Within r2SCAN+U, TiMn3O6 (space group R3, No. 146) is found to have a crystallographic density D_x of 4.84 g/cm3.
Fe3MnAs2 (space group P4mm, No. 99) was studied in DFT-r2SCAN, where its crystallographic density D_x equals 7.23 g/cm3, its E_hull (compound itself excluded from the hull) equals 36 meV per atom, its crystal binding energy relative to isolated atoms equals 3.98 eV/atom and its density of states at the Fermi energy equals 0.48 per eV per atom.
Within DFT-r2SCAN, GaNi3Mg2 (space group P-3m1, No. 164) is found to have a crystallographic density D_x of 6.32 g/cm3, a crystal binding energy relative to isolated atoms of 3.60 eV/atom and a density of states at the Fermi energy of 0.58 per eV per atom.
Within DFT-PBE, Cu2AgCsSe2 (space group C2/m, No. 12) is found to have a crystallographic density D_x of 4.46 g/cm3, an E_hull (compound itself excluded from the hull) of -5 meV per atom and a crystal binding energy relative to isolated atoms of 3.06 eV/atom.
NbOS (space group P4/nmm, No. 129) was studied in r2SCAN+rVV10, where its crystallographic density D_x equals 6.03 g/cm3, its E_hull (compound itself excluded from the hull) equals 295 meV per atom, its crystal binding energy relative to isolated atoms equals 6.02 eV/atom and its density of states at the Fermi energy equals 0.44 per eV per atom.
Within DFT-r2SCAN, CsCl2 (space group P42/nmc, No. 137) is found to have a crystallographic density D_x of 2.82 g/cm3, an E_hull (compound itself excluded from the hull) of 54 meV per atom and a crystal binding energy relative to isolated atoms of 2.62 eV/atom.
Ag4RbSb2 (space group R-3m, No. 166) was studied in DFT-r2SCAN, where its crystallographic density D_x equals 6.87 g/cm3, its E_hull (compound itself excluded from the hull) equals 3 meV per atom, its crystal binding energy relative to isolated atoms equals 2.65 eV/atom and its density of states at the Fermi energy equals 0.26 per eV per atom.
Within DFT-r2SCAN, Fe4CaBaO8 (space group P-31m, No. 162) is found to have a crystallographic density D_x of 4.54 g/cm3, an E_hull (compound itself excluded from the hull) of -41 meV per atom and a crystal binding energy relative to isolated atoms of 5.45 eV/atom.
CuPd2 (space group Immm, No. 71) was studied in DFT-r2SCAN, where its crystallographic density D_x equals 11.00 g/cm3, its E_hull (compound itself excluded from the hull) equals 24 meV per atom, its crystal binding energy relative to isolated atoms equals 4.09 eV/atom and its density of states at the Fermi energy equals 1.00 per eV per atom.
Within DFT-PBE, λ-MnO2 is found to have a crystallographic density D_x of 4.36 g/cm3 and a crystal binding energy relative to isolated atoms of 5.01 eV/atom. In the lab, MnO2 (phase not stated) shows a cohesive energy of 4.5 eV per atom. In the lab, MnO2 (pyrolusite, P42/mnm) shows a density of 5.06 g/cm³ (single crystal).
Ca2BN2Cl (space group Pnma, No. 62) was studied in DFT-r2SCAN, where its crystallographic density D_x equals 2.52 g/cm3, its E_hull (compound itself excluded from the hull) equals -51 meV per atom and its crystal binding energy relative to isolated atoms equals 5.30 eV/atom. Experimentally, Ca2BN2Cl (orthorhombic) has a density of 2.5 g/cm³ (from X-ray cell).
Within r2SCAN+rVV10, CsYCoS3 (space group Cmcm) is found to have a crystallographic density D_x of 3.97 g/cm3, an E_hull (compound itself excluded from the hull) of -1 meV per atom and a crystal binding energy relative to isolated atoms of 4.84 eV/atom.